Simulation summary

When tetragonal cupric oxide (P42/mmc) is calculated with r²SCAN+U, the maximum atomic magnetic moment μ_max is 0.64 μ_B, the μ0M is 0.00 T and the energetic preference for ferromagnetism over the lowest-lying alternative ordering is -25 meV per magnetic atom. When CuO (C2/c) is measured, the ordered moment is 0.65 μB (for Cu).

We ran Boltzmann transport with scattering in proportion to the density of states (r²SCAN's bands fitted to HSE06's, with spin-orbit coupling) on cubic cadmium polonide (F-43m) and found that its Seebeck coefficient S at room temperature and zero doping for a scattering rate proportional to the density of states is -91 uV/K and its Seebeck coefficient at room temperature and a hole concentration of 10²⁰ cm⁻³ (scattering rate proportional to the DOS) is 45 uV/K.

When orthorhombic ordered CdSe0.25S0.75 (Pmn21) is calculated with r²SCAN+rVV10, the density is 5.02 g/cm3, the formation energy with respect to competing phases is 2 meV per atom and the cohesive energy Ec is 2.93 eV/atom.

We ran r²SCANh on tetragonal TaLiSF4 (P4/nmm) and found that its ΔEf is -2.95 eV/atom.